First-principles data

| Compound | Space group | System | Theory | Result |
|---|---|---|---|---|
| CdFeC2O6 | R-3, #148 | - | SevenNet-0 (machine-learned potential) | lowest optical-branch frequency at the BZ center (negative for an imaginary mode) 113.3 cm^-1 |
| Zr3TaNb8 | R3m, #160 | +0.5% biaxial strain parallel to (10-10) | HSE06 hybrid DFT | DOS near EF (about ±0.4 eV) 1.286 states/eV per atom; strain-induced change in total energy 0.250 meV/atom; average in-plane stress (tensile positive) 0.465 GPa |